Computed values

AsPRu2 in Pmn2_1 by SevenNet-0 (machine-learned potential) (remark: without LO-TO splitting) → highest Γ-point phonon frequency 328 cm^-1
N2ScY in C2/m by PBEsol (remark: without LO-TO splitting) → highest Γ-point phonon frequency 610 cm^-1
AgF4La in R-3m by PBEsol+D3(BJ) (remark: without LO-TO splitting) → highest Γ-point phonon frequency 410 cm^-1
BaCuO3Sr in Imm2 by SevenNet-0 (machine-learned potential) (remark: without LO-TO splitting) → highest Γ-point phonon frequency 466 cm^-1
Ge2PbSi in R3m by PET-MAD-S 1.6 (machine-learned potential) (remark: without LO-TO splitting) → highest Γ-point phonon frequency 369 cm^-1
BiSb5Se3Te6 in Cm by PET-OMAD-S+D3(BJ) (machine-learned potential) (remark: without LO-TO splitting) → highest Γ-point phonon frequency 172 cm^-1
GePdPtSi in Pmc2_1 by PBE (remark: without LO-TO splitting) → highest Γ-point phonon frequency 358 cm^-1
AsGa2In3P4 in R3m by PET-OMAD-S (machine-learned potential) (remark: without LO-TO splitting) → highest Γ-point phonon frequency 355 cm^-1
CoCu in R-3m by MEAM (force field) (remark: without LO-TO splitting) → highest Γ-point phonon frequency 231 cm^-1
Co2Rh in P-3m1 by SevenNet-0 (machine-learned potential) (remark: without LO-TO splitting) → highest Γ-point phonon frequency 311 cm^-1
NbW4 in I4/mmm by PBEsol (remark: without LO-TO splitting) → highest Γ-point phonon frequency 255 cm^-1
AuCoSi2 in Pmc2_1 by PBE (remark: without LO-TO splitting) → highest Γ-point phonon frequency 380 cm^-1
C2GeSi2Sn in I-4m2 by PET-MAD-S 1.6 (machine-learned potential) (remark: without LO-TO splitting) → highest Γ-point phonon frequency 671 cm^-1
TiNbRu2 in P4/mmm by MACE-MPA-0 (machine-learned potential) (remark: without LO-TO splitting) → highest Γ-point phonon frequency 279 cm^-1
GaInSb2 in P3m1 by PET-OMat-S (machine-learned potential) (remark: without LO-TO splitting) → highest Γ-point phonon frequency 189 cm^-1
AgAl6 in R-3 by PBEsol (remark: without LO-TO splitting) → highest Γ-point phonon frequency 293 cm^-1
AlAs2Ga2Sb in I-4m2 by PET-OMat-S+D3(BJ) (machine-learned potential) (remark: without LO-TO splitting) → highest Γ-point phonon frequency 359 cm^-1
AlO4ScZn in R3m by rigid-ion Morse (force field) (remark: without LO-TO splitting) → highest Γ-point phonon frequency 795 cm^-1
C2GaV in P3m1 by SevenNet-l3i5 (machine-learned potential) (remark: without LO-TO splitting) → highest Γ-point phonon frequency 780 cm^-1
As2Co2Th in P4/nmm by MACE-MPA-0 (machine-learned potential) (remark: without LO-TO splitting) → highest Γ-point phonon frequency 254 cm^-1
BrClN2Zr2 in R3m by LDA (remark: without LO-TO splitting) → highest Γ-point phonon frequency 619 cm^-1
ClHLi2 in R-3m by PET-MAD-S 1.6 (machine-learned potential) (remark: without LO-TO splitting) → highest Γ-point phonon frequency 751 cm^-1
Mo6Ti in C2/m by EAM (force field) (remark: without LO-TO splitting) → highest Γ-point phonon frequency 299 cm^-1
titanium orthosilicate (TiSiO4) in Cmmm by PBE (remark: without LO-TO splitting) → highest Γ-point phonon frequency 828 cm^-1
CCrMoN in P-6m2 by PBEsol (remark: without LO-TO splitting) → highest Γ-point phonon frequency 723 cm^-1
AuPdSn8 in C222 by PET-OMAD-S (machine-learned potential) (remark: without LO-TO splitting) → highest Γ-point phonon frequency 157 cm^-1
Mo3S4Se2 in Cm by PET-MAD-S 1.6+D3(BJ) (machine-learned potential) (remark: without LO-TO splitting) → highest Γ-point phonon frequency 424 cm^-1
AgCuIn4 in I422 by MACE-MPA-0 (machine-learned potential) (remark: without LO-TO splitting) → highest Γ-point phonon frequency 160 cm^-1
InN4ScY2 in P4mm by PET-OMat-S (machine-learned potential) (remark: without LO-TO splitting) → highest Γ-point phonon frequency 590 cm^-1
CIn2S in R3m by PBE (remark: without LO-TO splitting) → highest Γ-point phonon frequency 510 cm^-1
Co4Cu in Immm by PET-OMat-S (machine-learned potential) (remark: without LO-TO splitting) → highest Γ-point phonon frequency 257 cm^-1
Ge2NiRu in P2_1 by MACE-MPA-0 (machine-learned potential) (remark: without LO-TO splitting) → highest Γ-point phonon frequency 250 cm^-1